PBEsol predicts that 5-atom titanium cluster on the (111) surface of iridium (not reacted with the substrate) (remark: the same calculation in r2SCAN+rVV10 missed its lab check) has an energy of the heaped or upright form less the flat-lying form of 2.44 eV.

HSE06 predicts that the boron-fluorine pair (B$_{Si}$–F$_{O}$) in low quartz (silicon dioxide) (defect charge -1, electron spin 1/2, point symmetry ~C1) (remark: this charge is never the stable one) has a net spin on all the B atoms of 0.01 electrons, a net spin on all the F atoms of 0.11 electrons, a net spin on all the O atoms of 0.24 electrons and a net spin on all the Si atoms of 0.65 electrons.

PBEsol ΔSCF on r²SCAN+rVV10 geometries gives a C atom (in C6H5CoO; bonded to O and Co, and to 3 Rh of the surface) of the adsorbed product of the step CoCp(CO)2 → Co(C5H5)(CO)* + CO* on bare Rh(111) (coverage 1.01 per nm²) (remark: not checked against measurements; the product may have lower forms) a core-level C 1s binding-energy shift (relative to C bonded to O and Co in gaseous CoCp(CO)2, after adding the adsorbate-free surface's work function) of -2.08 eV.

PBEsol gives a (001) superlattice of perovskite SrTiO3 and BaZrO3 (1 and 1 cation planes in turn, stress-free, space group Pc) (remark: not checked against measurements) a lowest zone-center optical phonon (40-atom cell, no LO-TO splitting) of 61 cm-1 and a highest zone-center optical phonon (40-atom cell, no LO-TO splitting) of 802 cm-1.

optB88-vdW//r²SCAN+rVV10 gives the reaction O-H* + Ru(EtCp)2 → O-Ru(EtCp)* + EtCpH (Ru(EtCp)2 = bis(ethylcyclopentadienyl)ruthenium) at a full inhibitor layer of trimethoxy(propyl)silane (bound by Si(nPr)(OMe)3 + H* → SiC5H13O2* + CH4O; 1.8 per nm²) on H/O/TiN(111) with a full O layer on the next-layer N sites and an H:O ratio of 1:3, H sitting on O (slab cell with a surface area of 1.62 nm²) (remark: not checked against measurements; an unconfirmed saddle) a transition-state energy (relative to the separated reactants) of 1.58 eV, an activation barrier (from the adsorbed state) of 2.61 eV and a shift of the transition-state energy by the inhibitor (inhibited less uninhibited surface, each at its best site) of 1.02 eV.

PBEsol on r²SCAN+rVV10 geometries predicts that an orthorhombic (Pca2_1) Hf$_{0.5}$Zr$_{0.5}$O$_2$(001) ferroelectric capacitor with Mo(110) electrodes at zero bias (8 cation planes thick, ordered alloy, bcc Mo strained to fit the film, abrupt single-domain model, polarization counted from cubic fluorite, with La in place of all the outermost cations and 1/2 O removed for each outermost cation at its top interface) (remark: not checked against measurements) has a difference between the polarities in the two interfaces' mean electron barrier (polarized up minus down) of -0.28 eV and an energy difference between the polarities (polarized up minus down) of -0.44 J/m².

HSE06 gives S$_{i}$ migration in monoclinic gallium(III) oxide (path: the lowest for long-range travel along one line, charge +2) (remark: not checked against measurements) a migration barrier of 0.90 eV.

LAK ΔSCF on r²SCAN geometries predicts that an In atom (with a share of the trapped electrons; neighbours O at 2.27, 2.27, 2.29 and 2.40 Å; nearest metal Zn at 2.68 Å; 1.6 Å from the defect) at an O vacancy (charge 0; the missing O was bonded to 1 In and 3 Zn; nearest metals Zn at 1.6 Å, In at 1.6 Å, Zn at 2.3 Å, Zn at 3.0 Å and Zn at 3.1 Å) in amorphous InGaZnO4 of low density (4.75 g/cm³) (remark: not checked against measurements; a learned potential made the glass; includes a lasting rearrangement of the glass) has a core-level In 3d binding-energy shift (relative to its element's mean in the defect-free film) of -0.10 eV.